DFT results

With MACE-MPA-0 (machine-learned potential), we obtain for W3Mo2CrN6 (space group C2/m, no. 12) a lowest q = 0 optical phonon frequency ν_opt (minus sign if imaginary) of 112.3 cm^-1.
With EAM (force field), we obtain for Zr2Al (space group I4/mcm) (+1.6% biaxial strain in the (001) plane) an energy relative to the unstrained structure of 2.998 meV atom⁻¹ and a direction-averaged in-plane stress σip (positive for tension) of 1.361 GPa.
With DFT (r2SCAN), we obtain for InTlAlAs3 (space group Cm, no. 8) a density ρ of 5.840 g/cm³, a ⟨dNN⟩ of 2.529 Å, an a-axis length of 14.07 Å, a b lattice parameter of 4.240 Å, a unit-cell parameter c of 6.017 Å and a β (conventional cell) of 115.3 degrees.
With DFT (LDA), we obtain for HfSn2GeO8 (space group Cmm2, no. 35) a CBM effective mass of 0.29 m_e.
Calculations on NaLaZr2O6 (space group I-42m) (+2% biaxial strain in the (001) plane) with DFT-PBE yield a calculated direct band gap of 3.613 eV.
With DFT (LDA), we obtain for ZrSiTe (space group P4/nmm, no. 129) (remark: without LO-TO splitting) a highest-frequency Γ mode without LO–TO splitting of 337 cm^-1.
With PET-OMat-S (machine-learned potential), we obtain for a sheet of BiInSb2Te6 (+1.2% biaxial strain in its plane) an energy relative to the unstrained structure of 1.891 meV atom⁻¹ and an average in-plane stress (tensile positive) of 0.751 N/m.
With DFT-PBE, we obtain for WMoCo6 (space group P-6m2) (-1% uniaxial strain along [11-20]) an a-axis length of 5.102 Å, a unit-cell parameter c of 4.096 Å, a density ρ of 11.47 g/cm³, a ⟨dNN⟩ of 2.481 Å, a min. Co–1NN distance of 2.452 Å and a largest Co–ligand distance in the first coordination shell of 2.630 Å.